Simulation summary

G0W0@r²SCAN run on K3As (P63/mmc), start: r²SCAN finished: Eg,dir − Eg (G0W0 on r2SCAN) = 0.04 eV
HSEsol run on Cs2Sb3 (Fmmm) finished: atomic volume = 47 Å³ per atom